First-principles data

crystal	symmetry	system	theory	remark	specific surface energy [J/m^2]
ordered W<sub>0.5</sub>Mo<sub>0.5</sub> (100)	Cmmm	t<sub>film</sub> = 6.3 Å	PBE	-	3.57
B20 NiSi	P213	(001) surface, 6.7 Å film	r²SCAN	doubtful: it includes the strain energy of another functional's geometry	0.97
BiSb	R3m	(11-20) surface, 11.1 Å film	PBEsol	-	0.46
Li<sub>2</sub>Au<sub>5</sub> (100)	C2/m	t<sub>film</sub> = 9.4 Å	PBEsol	-	0.79
PtPdGe2	Pmn21	(100) surface, 3.7 Å film	AM05	doubtful: it includes the strain energy of another functional's geometry	1.08
α-PbO2-type GeO2	Pbcn	(001) surface, 9.7 Å film	r2SCAN+D3(BJ)	doubtful: it includes the strain energy of another functional's geometry	1.61
CaV2O6	C2/m	(110) surface, 6.8 Å film	PBEsol	-	0.47
Zr3TiN2	Amm2	(010) surface, 3.8 Å film	PBEsol	doubtful: it includes the strain energy of another functional's geometry	2.44
cubic dimagnesium stannide (111)	-	t<sub>film</sub> = 11.7 Å	PBE	doubtful: it includes the strain energy of another functional's geometry	0.44
NbSiAs (100)	P4/nmm	t<sub>film</sub> = 7.0 Å	MACE-MPA-0 (machine-learned potential)	-	1.86
ordered Hf<sub>0.5</sub>Zr<sub>0.5</sub>O<sub>2</sub> (010)	P2<sub>1</sub>/m	t<sub>film</sub> = 7.1 Å	PBE	doubtful: it includes the strain energy of another functional's geometry	0.93
ordered PbS<sub>0.5</sub>Se<sub>0.5</sub> (11-20)	P3m1	t<sub>film</sub> = 7.6 Å	r²SCAN	doubtful: it includes the strain energy of another functional's geometry	0.11
L12 Ni<sub>3</sub>Pt (111)	-	t<sub>film</sub> = 8.4 Å	PBE	-	1.74
Mg3Cd3S3Te2Se	P31m	(10-10) surface, 19.5 Å film	SevenNet-l3i5 (machine-learned potential)	-	0.26
YScInN3	Imm2	(010) surface, 7.1 Å film	PET-MAD-S 1.6 (machine-learned potential)	-	1.13
manganese monoselenide (001)	Fm-3m	t<sub>film</sub> = 12.8 Å	PBE	doubtful: it includes the strain energy of another functional's geometry	0.09